crystal & symmetry & case & functional & electronic DOS in a window of about ±0.4 eV centered on the Fermi energy [states/eV per atom] \\
\hline
Hf2Ta5MoC6 & P1 & - & DFT (PBEsol) & 0.297 \\
CaAu3Al7 & R-3c & neutral Al vacancy (9-fold site), 44-atom cell & HSE06 hybrid DFT & 0.336 \\